DFT results

Compound  Symmetry  Case  Functional  Remark  Result  lab value
lithium molybdenum oxide (LiMoO₂)  F-43m  -  DFT-r2SCAN  -  largest eigenvalue of κ_lat (r2SCAN, phonon BTE, T = 300 K) 12.35 W m-1 K-1  -
copper protactinium telluride (Cu₂PaTe₃)  Cmcm  -  vdW-DF-cx  the magnetic order is undecided  maximum magnetic moment on an individual atom 0.86 Bohr magnetons; magnetization 0.08 T; unsigned degree of spin polarisation at E_F 87 %; energy by which FM order is favored over the best competing order 4 meV per magnetic atom  -
tungstia(310) surface  I-42d  -  r²SCAN+U  -  surface energy 0.62 J/m2  -
sodium niobium oxide (NaNbO₂)  P6₃/mmc  (0001) facet  DFT-r2SCAN  -  surface energy 1.16 J/m2  -
Ag1 Au3 P4 Si4  P6₃mc  -  DFT-r2SCAN  -  B_0 83 GPa  -
ZrBeC  P63/mmc  -  DFT-PBEsol  -  resistivity of a square wire of width 8 nm at 300 K 28.2 uOhm cm  -
lanthanum heptatantalate  P-6c2  -  DFT-r2SCAN  -  B_0 201 GPa  -
As2 Ba1 O6  P-31m  temperature: 300  DFT-r2SCAN  -  largest eigenvalue of κ_lat (r2SCAN, phonon BTE, T = 300 K) 13.90 W m-1 K-1; r2SCAN-BTE orientationally averaged lattice thermal conductivity at 300 K in the isotopically pure limit 11.11 W m-1 K-1; proportion of heat-carrying phonon scattering due to four-phonon interactions in an r2SCAN BTE calculation at 300 K 4.3 %; thermal-conductivity-weighted median phonon mean free path at 300 K from r2SCAN BTE calculations 20.9 nm; r2SCAN phonon thermal conductivity in the a direction at 300 K from Boltzmann transport theory 13.90 W m-1 K-1; lattice contribution to the thermal conductivity along b at 300 K (Boltzmann transport, r2SCAN meta-GGA) 13.90 W m-1 K-1  -
Ag1 Cs1 S4 Ti1 Zn1  P2  -  HSEsol  -  mean atomic volume 29.6 A^3/atom  -
copper tin phosphide (Cu₄SnP₁₀)  R3m  temperature: 600, bands: hse06, carriers: electrons, doping: 19  perturbation theory (r²SCAN)  -  high-frequency dielectric constant used as input to AMSET 14.3  -
Au3Si4P4H  R3m  -  Meep, on r²SCAN with the gap of HSE06  -  ER of the wire-grid polarizer (WGP) at 248 nm 40.5 dB; optical transmission through the wire-grid polarizer (WGP) at 248 nm 40 %  -
cobalt aluminum silicide (CoAlSi₆)  R-3  -  DFT-r2SCAN  -  B_0 125 GPa  -
Cs4BiSb3  P21  -  DFT-r2SCAN  -  mean atomic volume 49.2 A^3/atom  -
Bi1 Na1 Se1 Te1  R3m  temperature: 900, bands: hse06, carriers: holes, doping: 19  derived from AMSET without the carriers' screening of phonons (r²SCAN's bands fitted to HSE06's, with spin-orbit coupling), and from the phonons' Boltzmann equation (r²SCAN+rVV10)  -  p-type zT_max at 900 K with κ_lat extrapolated from 300 K 1.66  -
orthorhombic lanthanum scandium oxide  -  -  DFT-r2SCAN  -  D_calc 5.78 g cm⁻³; decomposition energy ΔE_d (compound minus competing phases) -63 meV/atom; cohesive energy of the solid 7.13 eV/atom  density = 5.786 g/cm³ (perovskite, from unit-cell volume)
potassium iodide  Fm-3m  -  G0W0 with spin-orbit coupling  -  computed energy gap 6.27 eV  band gap = 6.2 eV (B1 (NaCl-type))
K4 S2 Se1 Zn1(010) surface  P-1  -  DFT-r2SCAN  -  surface energy 0.32 J/m2  -
intermetallic W₂RhPt₃  Cm  -  DFT-r2SCAN  -  heat of formation -0.34 eV/atom  -
Bi1 Fe1 O6 Sr1 Ti1  R3  -  HSE06, on the structure from r²SCAN+U  -  electronic part of the relative permittivity (ε_el) 5.36  -
F2 N3 Sc1 Zr2  Cmcm  -  DFT-r2SCAN  -  modulus of elasticity in shear 56 GPa; Young's modulus 147 GPa  -
HgB2Se2  P-3m1  -  r²SCANh  -  mean atomic volume 19.4 A^3/atom  -
zeta-phase Ta₄C₃  -  -  DFT-PBEsol  -  D_calc 14.87 g cm⁻³; decomposition energy ΔE_d (compound minus competing phases) 39 meV/atom; N(E_F) 0.31 per eV per atom  -
bismuth niobium oxide (Bi₃NbO₇)  C222₁  -  DFT-HSE06  -  electronic part of the relative permittivity (ε_el) 5.84; lowest optical phonon frequency ω_opt(Γ) -165 1/cm; ω_max(Γ) with LO–TO splitting 851 1/cm  -
Ba4RuO6  R-3c  -  DFT-HSE06  -  computed energy gap 1.88 eV  -